Calculated properties

SiSn (space group Fm-3m) / WC / mean density of states in a window of roughly ±0.2 eV centred on E$_{F}$ 0.535 states/eV per atom / average v$_{F}$ 12.83 10⁵ m/s
La$_{2}$Pt$_{5}$Si$_{2}$ (space group P4/mmm), same cell size and shape as Y$_{2}$Pt$_{5}$Si$_{2}$ / WC (remark: doubtful) / mean density of states in a window of roughly ±0.2 eV centred on E$_{F}$ 0.504 states/eV per atom